First-principles data

At the LDA level, Y3IrPtAgIn3 (P3) shows a N(E) within ~0.4 eV of E_F of 0.555 states/eV per atom.
According to LDA, Ta2Nb2C5 (Cm) has a N(E) within ~0.4 eV of E_F of 0.388 states/eV per atom.
At the BEEF-vdW level, Y₂BaS₃ (P3̄m1) shows a N(E) within ~0.4 eV of E_F of 0.410 states/eV per atom.
At the LDA level, a neutral H interstitial in Ba5InAl5 (P-6m2) (33-atom cell) shows a N(E) within ~0.4 eV of E_F of 0.599 states/eV per atom.
At the r²SCAN level, a neutral sulfur vacancy defect (v_{S}) in W₃NbS₂Se₆ (Imm2) (simulation box of 24 atoms) (remark: doubtful: the average over energy may be far from the value at the Fermi level itself, and can even change the other way) shows a N(E) within ~0.4 eV of E_F of 0.189 states/eV per atom.
At the OFR2 level, silver substituting for gold (Ag_{Au}) (site 2 of 3) in CuAu₄Sr₂Si₃ (P4̄m2) (1-in-12 replacement) shows a N(E) within ~0.4 eV of E_F of 0.352 states/eV per atom.
At the optB88-vdW level, SnGa₃Rh₄Sr₂ (P4̄m2) shows a N(E) within ~0.4 eV of E_F of 0.465 states/eV per atom.
At the PBEsol level, neutral interstitial strontium (Srᵢ) in Sn₃Pd₄Sr₂As (P4̄m2) (simulation box of 30 atoms) shows a N(E) within ~0.4 eV of E_F of 0.483 states/eV per atom.
According to r²SCAN+SOC, Nb substituting for Ta (site 1 of 2) in TiTa2WN4 (P3m1) (1 in 8) has a N(E) within ~0.4 eV of E_F of 0.242 states/eV per atom.
At the BEEF-vdW level, a neutral chlorine vacancy defect (v_{Cl}) (site 2 of 3) in ordered RuCl₂.₅I₀.₅ (Amm2) (simulation box of 32 atoms) shows a N(E) within ~0.4 eV of E_F of 0.779 states/eV per atom.
At the r²SCAN level, Co substituting for Fe in HfFe6Ge4Si2 (P6/mmm) (1 in 18) (remark: doubtful: this method may have relaxed the cell to another structure than the given one) shows a N(E) within ~0.4 eV of E_F of 0.464 states/eV per atom, a near-E_F spin polarization of 2.61 %, a net magnetic moment of the simulation cell (spin only) of 0.394 μ_B and a largest local spin magnetic moment μ_spin of 2.410 μ_B.
At the HSE06 level, aluminum substituting for indium (Al_{In}) in InLa₂SrN (P2/m) (1-in-6 replacement) shows a N(E) within ~0.4 eV of E_F of 0.386 states/eV per atom.